Computed values

AgAlS2 (silver aluminium sulfide) in P3m1, -1.6% (11-20) biaxial strain / DFT (r2SCAN) / elastic strain energy 5.274 meV atom⁻¹ / half-trace of the in-plane stress tensor (compression negative) -2.912 GPa
white tin (tin), uniaxial [100] strain of -2.4% / HSE12s (remark: doubtful) / elastic strain energy 3.096 meV atom⁻¹
NbSi2 (niobium disilicide) in Cmcm, +1.2% (001) biaxial strain / MACE-MPA-0 (machine-learned potential) / elastic strain energy 2.866 meV atom⁻¹ / half-trace of the in-plane stress tensor (compression negative) 2.598 GPa
orthorhombic indium vanadate, -0.75% (100) biaxial strain / DFT (r2SCAN) / elastic strain energy 0.572 meV atom⁻¹ / half-trace of the in-plane stress tensor (compression negative) -0.907 GPa
Cu2Bi2O2SSe in P4mm, +2.4% uniaxial strain along [001], other dimensions held / r2SCAN+D3(BJ) / elastic strain energy 3.250 meV atom⁻¹ / uniaxial stress σ (positive in tension) 2.595 GPa
YClBr2 in C2/m, +2.25% biaxial strain in the (001) plane, other dimensions held / DFT (LDA) / elastic strain energy 3.575 meV atom⁻¹ / half-trace of the in-plane stress tensor (compression negative) 0.780 GPa
3R-MoSSe in R3m, +0.75% biaxial strain in the (0001) plane / rev-vdW-DF2 / elastic strain energy 1.471 meV atom⁻¹ / half-trace of the in-plane stress tensor (compression negative) 1.744 GPa
PdSn2 in Fm-3m, uniaxial [001] strain of +3% / DFT (LDA) (remark: doubtful) / elastic strain energy 3.946 meV atom⁻¹